Computed values

Task: estimate the r²SCAN ΔSCF result for an O atom (neighbours Ga at 1.95 Å (which has 3 O), In at 2.23 Å (6 O), In at 2.23 Å (6 O), In at 2.37 Å (6 O); 2.6 Å from the defect) at an O vacancy (charge 0; the missing O was bonded to 1 In and 2 Ga; nearest metals Ga at 1.7 Å, Ga at 1.7 Å, In at 2.5 Å, In at 2.9 Å and Ga at 3.2 Å) in a-InGaO (In:Ga = 1:1) (remark: not checked against measurements; a learned potential made the glass).
Answer: oxygen 1s core-level binding energy minus its mean value in the film without defects -0.30 eV

Q: What does DFT-HSE06 give for one F atom replacing one O atom in amorphous In-Ga-Zn oxide (In:Ga:Zn atomic ratio 4:1:1) (site: O, original coordination: 3 In (2.08, 2.12, 2.13 Å), Fermi level: CBM, reference states: ½F₂ and ½O₂) (remark: a learned potential made the glass; not checked against measurements; one site in one model)?
A: The E^f (q = +1) is -1.58 eV.

Q: What does r²SCAN on r²SCAN+rVV10 geometries give for the reaction Si-O + HF → Si-F + H-O of one molecule with one Si-O bond in SiO₂ in the amorphous state (averaged over 3 representative bonds) (remark: barely checked against measurements; a learned potential made the glass; probably about 0.2 eV too low, to judge by coupled cluster on molecules)?
A: The reaction barrier measured from the free molecule and the empty glass is 1.03 eV and the barrier to reaction from the molecule's energetically most favourable state beside the bond is 1.32 eV.

Task: estimate the PBEsol at r²SCAN's lattice result for the N–P complex (Nᵢ–P_C) in 4H-SiC (space group P6₃mc, #186) (4H polytype, charge 0, C1 symmetry, local vibrational mode: the 2nd highest of 2 found about its light atoms) (remark: may lie within the host's longitudinal optical band).
Answer: harmonic wavenumber 967 cm^-1

Task: estimate the DFT-r2SCAN result for a near-interface H interstitial at Al₂O₃ on GaN(0001) (Ga-polar (0001) GaN/Al₂O₃ interface #1, site 2.5 Å into GaN, 1-fold coordinated to N at q = +1, 2-fold to Ga at q = -1) (remark: one site in one model; a metastable level in HSE06; the same calculation in HSE06 missed its lab check).
Answer: E(0/-1) − E_V, with E_V of GaN 1.24 eV

Task: estimate the DFT-r2SCAN result for Si at the coincidence interface of Mo(110) with Ti-terminated TiN(111) (one solute atom per 0.98 nm², matched at 14:13 surface cells, rotated by 0.8°, TiN strained by 0.2% and -2.7%) (remark: this method missed its lab check; an idealized interface, with no sites tried inside the TiN).
Answer: Δ(2γ_int) per solute atom in the Rice-Wang model, solute on the TiN fracture surface (negative = embrittling) 0.56 eV and ΔW_sep (solute on the TiN fracture surface) 0.09 J/m²

Task: estimate the r²SCAN+rVV10 with HSE06 band edges result for Co at an interstitial site in wurtzite CdS (space group P6₃mc, #186) (μ_i = μ_i(pure element) for every species) (remark: a lower state may be missing; not checked against measurements).
Answer: defect formation enthalpy with the Fermi energy at midgap 1.27 eV and thermodynamically stable charge state at E_F = E_VBM + E_g/2 1 e

Task: estimate the r²SCAN-D4//ωB97X-D3(BJ) result for the reactant complex of the gas-phase ligand exchange TaCl5 + AlH(CH3)2 → TaHCl4 + Al(CH3)2Cl (singlet) (remark: not checked against measurements).
Answer: H − H(separated reactants) at 298 K -73.3 kJ/mol